Computed values

r2SCAN run on LuNiSn4 (space group Cmcm), species: O2 finished: −ΔE_rxn for O2 uptake = 10.78 eV per molecule, O2 uptake by weight in the first reaction step = 3.4 %
r2SCAN run on zirconium technetium antimonide (ZrTcSb) (space group I4/mmm), species: O2 finished: −ΔE_rxn for O2 uptake = 9.84 eV per molecule, O2 uptake by weight in the first reaction step = 5.1 %
r2SCAN run on PdCa2SiC6 (space group P-6m2), species: O2 finished: −ΔE_rxn for O2 uptake = 10.93 eV per molecule, O2 uptake by weight in the first reaction step = 6.5 %
vdW-DF3-opt2 run on Cs5Ag3Cl4 (space group P-3m1), species: O2 finished: −ΔE_rxn for O2 uptake = 6.71 eV per molecule, O2 uptake by weight in the first reaction step = 0.8 %
r2SCAN run on PaWBeB (space group P212121), species: O2 finished: −ΔE_rxn for O2 uptake = 11.50 eV per molecule, O2 uptake by weight in the first reaction step = 3.7 %
r2SCAN run on Li-Au-Zn compound Li6AuZn (space group Pm-3), species: O2 finished: −ΔE_rxn for O2 uptake = 11.89 eV per molecule, O2 uptake by weight in the first reaction step = 3.3 %
r2SCAN run on Th-Pt-Al compound ThPtAl (space group P-62m), species: O2 finished: −ΔE_rxn for O2 uptake = 11.88 eV per molecule, O2 uptake by weight in the first reaction step = 1.8 %
r2SCAN run on Zr-Cu compound ZrCu (space group Pm-3m), species: O2 finished: −ΔE_rxn for O2 uptake = 12.26 eV per molecule, O2 uptake by weight in the first reaction step = 1.2 %
r2SCAN+rVV10 run on lithium manganese zirconium chloride (Li4MnZr2Cl12) (space group Cmmm), species: O2 finished: −ΔE_rxn for O2 uptake = 10.18 eV per molecule, O2 uptake by weight in the first reaction step = 2.3 %
r2SCAN run on YTh2Sb2Te (space group P3m1), species: O2 finished: −ΔE_rxn for O2 uptake = 12.37 eV per molecule, O2 uptake by weight in the first reaction step = 1.2 %